tetragonal HgZnS₂ [No. 115], interstitial hydrogen, in the growth that favours it most | r2SCAN with HSE06 band edges | defect formation energy at mid-gap: 0.94 eV
tetragonal LuCr₄Al₈(1 0 1) slab [No. 139], a half layer of Al termination above Al and Cr₂Al₂ | DFT (r2SCAN) | workfunction: 4.36 eV
hexagonal PuRu₃B₂(0001) slab [No. 191], a half layer of PuB₂ termination above 3 Ru | DFT (r2SCAN) | γ_surf: 2.70 J m-2
monoclinic MnO(SO₄) [No. 15], (1 1 1̄) slab, O termination above Mn, from the bulk band edges | hybrid DFT (HSE06) | EA: 5.82 eV
α-quartz GeO₂, tantalum diffusing interstitially, +5 charge state | DFT (r2SCAN) (remark: r2SCAN's barrier changed by +0.38 eV from the smaller supercell to the larger, so it may not be converged in the cell's size) | barrier to long-range migration in three dimensions: 1.93 eV
monoclinic Bi₁₀Mo₃O₂₄ [No. 5], molybdenum vacancy, site 4c at 0.13 0.96 0.93 | r2SCAN with HSE06 band edges (remark: further charges may be stable; From another starting structure this defect rearranged the whole cell, so a lower form exists, its energies are upper limits, and its levels may be wrong) | no-phonon line energy for hole trapping by the defect in charge state -3: 1.92 eV | reorganization energy for hole capture by the q = -3 defect: 0.93 eV | emission peak energy for radiative hole capture in charge state -3: 0.99 eV | PL FWHM (300 K, hole capture, initial charge -3): 0.61 eV
alpha-quartz SiO₂ [No. 154], substitutional phosphorus on the silicon site | hybrid DFT (HSE06) | net spin moment at charge +1: 0 Bohr magnetons | net spin moment at charge -1: 0 Bohr magnetons
beta-Zn₂P₂O₇ [No. 12], substitutional aluminum on the zinc site, in the growth that favours it most | r2SCAN with HSE06 band edges (remark: further charges may be stable) | defect formation energy at mid-gap: 0.08 eV
Bi3FeO6 [Cmc21], (100) surface, ending in Bi over O, from the bulk band edges | hybrid DFT (HSE06) | ionization potential: 5.65 eV
triclinic AgFe₂Mo₃O₁₂(1 0 0) slab [No. 2], O termination above O and Ag | r2SCAN+U | outward shift δz of outer O atoms with respect to mid-slab: -0.07 angstrom
CuAu-ordered Ga₂AsP, antisite arsenic on the gallium sublattice | hybrid DFT (HSE06) (remark: further charges may be stable) | ε(2+/+) − Ev: 0.58 eV | Ec − ε(2+/+): 1.31 eV | ε(+/0) − Ev: 0.95 eV | Ec − ε(+/0): 0.94 eV
alpha-SnSe [Pnma], Sn on Se's site | hybrid DFT (HSE06) | PL FWHM (300 K, hole capture, initial charge -1): 0.21 eV
rhombohedral CaBi₂HfO₆ [No. 146], substitutional chromium on the hafnium site | hybrid DFT (HSE06) (remark: further charges may be stable) | ε(2+/+) − Ev: 0.86 eV | Ec − ε(2+/+): 3.43 eV | ε(+/0) − Ev: 0.99 eV | Ec − ε(+/0): 3.29 eV | ε(0/-) − Ev: 1.23 eV | Ec − ε(0/-): 3.06 eV
calcite-type InBO₃, oxygen self-interstitial | hybrid DFT (HSE06) | ε(+/0) − Ev: 0.79 eV | Ec − ε(+/0): 3.91 eV | ε(0/-) − Ev: 2.81 eV | Ec − ε(0/-): 1.89 eV | ε(-/2-) − Ev: 2.87 eV | Ec − ε(-/2-): 1.83 eV
tetragonal CdZnTe₂ [No. 122], antisite tellurium on the zinc sublattice | r2SCAN+rVV10 with HSE06 band edges | no-phonon line energy for hole trapping by the defect in charge state -1: 1.34 eV | reorganization energy for hole capture by the q = -1 defect: 0.66 eV | average phonon energy ⟨ħω⟩ for hole trapping at a defect of charge -1: 8 meV | HR factor S, lower limit (h⁺ capture, charge state -1): 78.2 | classical hole capture barrier (q = -1): 0.17 eV | emission peak energy for radiative hole capture in charge state -1: 0.67 eV
M-TbTaO₄, antisite terbium on the tantalum sublattice | r2SCAN with HSE06 band edges (remark: further charges may be stable) | PL FWHM (300 K, electron capture, initial charge -1): 0.63 eV
Ag3Ga2AlSe6 [I-4], (105) surface, ending in GaSe over Se, GaSe, Ag, Se, Ag and GaSe, from the bulk band edges | hybrid DFT (HSE06) | ionization potential: 6.14 eV
monoclinic Mg₄ZnO₅ [No. 12], substitutional lithium on the magnesium site, site 4i at 0.2 0 0.8 | r2SCAN with HSE06 band edges (remark: further charges may be stable) | ε(0/-) − Ev: 1.09 eV | Ec − ε(0/-): 4.30 eV
c-In₂O₃, substitutional molybdenum on the indium site | PBE0 | ε(3+/2+) − Ev: 1.98 eV | ε(2+/+) − Ev: 2.69 eV
monoclinic AuIn₅Te₈(1 0 0) slab [No. 5], 2 Te (out of InTe₂) termination above In (out of InTe₂) and Te, from the bulk band edges | hybrid DFT (HSE06) | EA: 4.57 eV
zinc-blende GaSb, tin diffusing interstitially, +2 charge state | hybrid DFT (HSE06) | barrier to long-range migration in three dimensions: 1.52 eV
rutile TiO₂, vacancy-hydrogen pair (V_Ti–Hᵢ) | DFT (r2SCAN) (remark: sensitive to the host's soft mode) | Eb (V_Ti⁴⁻ + Hᵢ⁺ ⇌ (V_Ti–Hᵢ)³⁻, positive if bound): 0.63 eV
hexagonal La2O3 [P-3m1], Ge on La's site next to N on O's site | DFT (r2SCAN) (remark: the host may rearrange around N_O(+2)) | Eb (Ge_La⁺ + N_O²⁺ ⇌ (Ge_La–N_O)³⁺, positive if bound): 0.88 eV
orthorhombic In₂Se₃ [No. 44], substitutional bromine on the selenium site, site 2a at 0 0 0.28, in the growth that favours it most | r2SCAN+rVV10 with HSE06 band edges | defect formation energy ΔHD,q (q = +1, EF = EV): -0.28 eV | defect formation energy ΔHD,q (q = 0, EF = EV): 0.84 eV | defect formation energy ΔHD,q (q = -1, EF = EV): 2.35 eV
β-ZnP₂(1 0 0) slab, Zn termination above P, from the bulk band edges | hybrid DFT (HSE06) | ionization potential: 4.74 eV
hexagonal AcCl₃ [No. 176], substitutional dysprosium on the actinium site | r2SCAN+rVV10 with HSE06 band edges | number of unpaired electrons outside 4f shells in charge state +1: 1 | number of unpaired electrons outside 4f shells in charge state 0: 0.00 | number of unpaired electrons outside 4f shells in charge state -1: 1
zinc-blende AlAs [No. 216], arsenic vacancy | DFT (r2SCAN) | metastable ε(3+/2+) − Ev: 0.13 eV | metastable ε(2+/+) − Ev: 0.01 eV | metastable ε(+/0) − Ev: 1.14 eV | metastable ε(0/-) − Ev: 1.11 eV
orthorhombic Ti₂Ge₃Si [No. 51], dilute As impurity | DFT (r2SCAN) (remark: it replaces Si) | dissolution enthalpy under solute-saturated conditions: 0.84 eV | volume difference relative to the pure host: 4.5 Å³ per solute atom
Ba3In(BO3)3 [R-3], neutral In vacancy, site 3b at 0 0 0.5, In-rich | DFT (r2SCAN) | ΔEf without atomic relaxation: 9.46 eV | ΔM_net: 3 Bohr magnetons
rock-salt CaO, neutral oxygen vacancy, neutral | hybrid DFT (HSE06) (remark: this method missed its lab check) | formation energy relative to ½ O₂(g): 6.87 eV
orthorhombic SrSc₂S₄ [No. 62], substitutional fluorine on the sulfur site, site 4c at 0.09 0.25 0.57 | hybrid DFT (HSE06) | ε(+/0) − Ev: 2.30 eV | Ec − ε(+/0): 0.03 eV
orthorhombic BaCu₂S₂(2 1 0) slab [No. 62], S termination above S and Ba | DFT (r2SCAN) | outward shift δz of outer S atoms with respect to mid-slab: 0.12 angstrom